PET-OMAD-S (machine-learned potential) gives TaSiC2 (space group P3m1) a wavenumber of the lowest-lying optical phonon at the Brillouin zone centre (negative if imaginary) of 46.44 1/cm.
PW91 gives a 2D form of HfSeTe a wavenumber of the lowest-lying optical phonon at the Brillouin zone centre (negative if imaginary) of 67.47 1/cm.
SevenNet-l3i5 (machine-learned potential) gives Y2GaN3 (space group P3m1, #156) a wavenumber of the lowest-lying optical phonon at the Brillouin zone centre (negative if imaginary) of 47.81 1/cm.
PBEsol gives Ga5AlP6 (space group C222, #21) a wavenumber of the lowest-lying optical phonon at the Brillouin zone centre (negative if imaginary) of 95.51 1/cm, an average electronic part of the relative permittivity of 10.23 and a directionally averaged long-wavelength refractive index of 3.198.
MACE-MPA-0 (machine-learned potential) gives CdPbTe2 (space group P3m1) a wavenumber of the lowest-lying optical phonon at the Brillouin zone centre (negative if imaginary) of 17.93 1/cm.
SevenNet-l3i5 (machine-learned potential) gives PdNiSi2 (space group P21/m, #11) a wavenumber of the lowest-lying optical phonon at the Brillouin zone centre (negative if imaginary) of 93.45 1/cm.
PET-MAD-S 1.6 (machine-learned potential) gives TaWMoN3 (space group R3, #146) a wavenumber of the lowest-lying optical phonon at the Brillouin zone centre (negative if imaginary) of 156.2 1/cm.
PET-MAD-S 1.6 (machine-learned potential) gives Ga5ScN6 (space group Cm, #8) a wavenumber of the lowest-lying optical phonon at the Brillouin zone centre (negative if imaginary) of 115.4 1/cm.
AM05 gives a sheet of GaSe (+1.2% biaxial strain in its plane) a wavenumber of the lowest-lying optical phonon at the Brillouin zone centre (negative if imaginary) of 52.45 1/cm.
PBEsol predicts that NaCu3S2 (space group C2/m, #12) has a wavenumber of the lowest-lying optical phonon at the Brillouin zone centre (negative if imaginary) of 37.82 1/cm.
PET-OMat-S (machine-learned potential) gives a sheet of TaS2 (+1.5% biaxial strain in its plane) a wavenumber of the lowest-lying optical phonon at the Brillouin zone centre (negative if imaginary) of 191.3 1/cm.
MACE-MPA-0 (machine-learned potential) gives Ba3HfSn2O9 (space group P4/mmm) a wavenumber of the lowest-lying optical phonon at the Brillouin zone centre (negative if imaginary) of 68.07 1/cm.
PBEsol predicts that InAlSbAs (space group Pmm2, #25) has a wavenumber of the lowest-lying optical phonon at the Brillouin zone centre (negative if imaginary) of 53.51 1/cm.
rigid-ion Morse (force field) gives SnSi3O8 (space group Fmm2, #42) a wavenumber of the lowest-lying optical phonon at the Brillouin zone centre (negative if imaginary) of -55.47 1/cm.
MACE-MPA-0 (machine-learned potential) gives InAlP2 (space group P-4m2) (-1% uniaxial strain along [001]) a wavenumber of the lowest-lying optical phonon at the Brillouin zone centre (negative if imaginary) of 110.1 1/cm.
SevenNet-l3i5 (machine-learned potential) predicts that MgCdZn2O4 (space group P3m1, #156) has a wavenumber of the lowest-lying optical phonon at the Brillouin zone centre (negative if imaginary) of 50.11 1/cm.
GFN1-xTB (tight binding) gives CaF2-type NiSi2 (uniaxial strain ε = -1% along [110]) a wavenumber of the lowest-lying optical phonon at the Brillouin zone centre (negative if imaginary) of 140.8 1/cm.
CHGNet 0.3.0 (machine-learned potential) gives SnSi3 (space group R3m) (+3% uniaxial strain along [0001], other dimensions held) a wavenumber of the lowest-lying optical phonon at the Brillouin zone centre (negative if imaginary) of 79.93 1/cm.
PBE+D3(BJ) gives Ga2TeSe (space group R3m) (-0.75% biaxial strain in the (0001) plane) a wavenumber of the lowest-lying optical phonon at the Brillouin zone centre (negative if imaginary) of 50.77 1/cm.
PBE+D3(BJ) predicts that beta-InSe (space group P63/mmc, #194) (biaxially strained by +0.5% in the (0001) plane) has a wavenumber of the lowest-lying optical phonon at the Brillouin zone centre (negative if imaginary) of 17.81 1/cm.
MACE-MPA-0 (machine-learned potential) gives InCuTa2O6 (space group R32, #155) a wavenumber of the lowest-lying optical phonon at the Brillouin zone centre (negative if imaginary) of 19.39 1/cm.
LDA predicts that ScHfCu2 (space group P4/mmm, #123) has a wavenumber of the lowest-lying optical phonon at the Brillouin zone centre (negative if imaginary) of 117.8 1/cm.
PET-OMat-S (machine-learned potential) gives LuSc2N3 (space group P-3m1, #164) a wavenumber of the lowest-lying optical phonon at the Brillouin zone centre (negative if imaginary) of 125.3 1/cm.
PET-OMat-S+D3(BJ) (machine-learned potential) gives Cd2HgS3 (space group I-4m2, #119) (biaxially strained by -2% in the (001) plane) a wavenumber of the lowest-lying optical phonon at the Brillouin zone centre (negative if imaginary) of 26.04 1/cm.
LDA predicts that Ga2PAs (space group Pmn21, #31) has a wavenumber of the lowest-lying optical phonon at the Brillouin zone centre (negative if imaginary) of 74.41 1/cm.
PBEsol gives wurtzite InN (space group P63mc) (-1.5% uniaxial strain along [0001]) a wavenumber of the lowest-lying optical phonon at the Brillouin zone centre (negative if imaginary) of 84.54 1/cm.
PBEsol+D3(BJ) gives a 2D form of GaS a wavenumber of the lowest-lying optical phonon at the Brillouin zone centre (negative if imaginary) of 71.23 1/cm.
PET-OMat-S (machine-learned potential) gives Ni3Mn (space group Pm-3m, #221) (in the unit cell of Be3Mn) a wavenumber of the lowest-lying optical phonon at the Brillouin zone centre (negative if imaginary) of 321.1 1/cm.
PET-MAD-S 1.6 (machine-learned potential) gives a 2D form of SnGeTe2 (+2% equibiaxial in-plane strain) (remark: doubtful: it relaxed to a cell whose proportions differ from the given one's by over 8%) a wavenumber of the lowest-lying optical phonon at the Brillouin zone centre (negative if imaginary) of 50.88 1/cm.
PET-MAD-S 1.6 (machine-learned potential) predicts that Cd4MgTe5 (space group R3m, #160) has a wavenumber of the lowest-lying optical phonon at the Brillouin zone centre (negative if imaginary) of 16.88 1/cm.
LDA gives SnSiO4 (space group I-4m2, #119) a wavenumber of the lowest-lying optical phonon at the Brillouin zone centre (negative if imaginary) of 168.6 1/cm, an average electronic part of the relative permittivity of 3.586, a directionally averaged long-wavelength refractive index of 1.894 and a birefringence Δn (ne − no) of 0.026.
MACE-MPA-0 (machine-learned potential) gives In5AlP4As2 (space group Cm) a wavenumber of the lowest-lying optical phonon at the Brillouin zone centre (negative if imaginary) of 55.94 1/cm.